L12-ordered AgAu$_{3}$, (001) biaxial strain, ε = +1.5%
functional: DFT (PBEsol)
DOS within ~0.2 eV of E$_{F}$: 0.256 states/eV per atom
average Fermi velocity: 10.09 10⁵ m/s
E$_{strained}$ − E$_{unstrained}$: 2.869 meV/atom
mean in-plane stress (negative in compression): 1.655 GPa

InGa (C2/m, no. 12)
functional: rSCAN
remark: doubtful: it includes the strain energy of another functional's geometry
energy per atom referenced to the CsCl-type structure: -8.90 meV/atom

Ba$_{2}$ZrTiO$_{6}$ (P4/mmm, no. 123), +1.5% [110] uniaxial strain
functional: DFT (PBEsol)
remark: doubtful
hole conductivity effective mass (directional harmonic mean): 1.285 m₀

Pb2HfZrO6 (P4/mmm), at 4 GPa
functional: DFT (PBEsol)
remark: doubtful
hole conductivity effective mass (directional harmonic mean): 0.447 m₀

LuNbO$_{4}$ (P2$_{1}$, no. 4)
functional: WC
theoretical direct band gap: 2.920 eV

YTi$_{3}$N$_{4}$ (Pm$\bar{3}$m, no. 221)
functional: GFN1-xTB (tight binding)
average volume per atom: 9.1 A^3/atom

CoPtSi$_{2}$ (Pm, no. 6)
functional: r2SCAN meta-GGA
remark: doubtful: it includes the strain energy of another functional's geometry
formation energy from the elements: -0.59 eV/atom

TiW (Cmmm, no. 65), (001) biaxial strain, ε = -2%
functional: DFT (PBE)
DOS within ~0.2 eV of E$_{F}$: 1.440 states/eV per atom
average Fermi velocity: 3.964 10⁵ m/s
E$_{strained}$ − E$_{unstrained}$: 13.13 meV/atom
mean in-plane stress (negative in compression): -6.763 GPa